tin-doped HfO2 in the polar Pca2_1 phase, Sn on 6.25% of cation sites ((111) film, 0% epitaxial strain, one Hf30Sn2O64 SQS supercell) was studied in r2SCAN+rVV10, where its effective coordination number of tin equals 6.6, its average bond length of Sn equals 2.117 Å, its effective coordination number of hafnium equals 6.8, its average bond length of Hf equals 2.131 Å, its effective coordination number of oxygen equals 3.4 and its average bond length of O equals 2.129 Å.